DFT results

1. K2MgSiS4 (Fddd): r2SCAN+rVV10 incompressibility 21 GPa
2. Sn2GeO6 (Pbcn), (130) surface: r2SCAN+rVV10 specific surface energy 1.65 J/m2
3. LaScW2N6 (C2/c): HSE06 hybrid DFT formation energy per atom -1.05 eV atom⁻¹
4. CTi3Zn (Pm-3m): r2SCAN meta-GGA average surface energy of the equilibrium crystal shape 2.26 J/m2, fractional area of the dominant set of symmetry-equivalent faces on the Wulff polyhedron 66 %, flatness of the Wulff polyhedron 1, elongation of the Wulff shape 1, sphericity of the Wulff shape 0.91, formation energy at a particle size of 5 nm -0.300 eV atom⁻¹
5. Al2Cu2Fe (I4/mmm), (1 1 0) slab: r2SCAN meta-GGA specific surface energy 1.66 J/m2
6. Fe24TeS47 (Pm): HSEsol total magnetic moment per atom 0.00 μ_B/atom
7. Na4Nb2S11 (C2): r2SCAN meta-GGA total magnetic moment per atom 0.00 μ_B/atom
8. La5Tl2 (Pnma): r2SCAN meta-GGA highest magnetic moment on any atom 0.10 Bohr magnetons, saturation magnetisation μ_0M_s 0.02 T, modulus of the electron spin polarization P(E_F) 4 %, energy by which FM order is favored over the best competing order 6 meV per magnetic atom
9. In2Ni3Sb (P3m1): DFT-LDA calculated bandgap energy 0.00 eV
10. Co4GdNi3O12 (Im-3), (1 0 0) slab, slab: large: RPBE RPBE ΔE_ads(*H) -1.62 eV, RPBE ΔE_ads(*Cl) 0.19 eV, difference in energy of adsorption (H minus Cl) at the GGA-RPBE level -1.81 eV
11. Al3Ga4Ge3N13Zn3 (C2221), substitutional C on the N site: the study of a defect (r2SCAN, against HSE06's band edges) defect formation energy at mid-gap under the most favorable growth conditions 2.54 eV
12. Br6GdIn (C2), (1 1 1) slab: r2SCAN+rVV10 specific surface energy 0.24 J/m2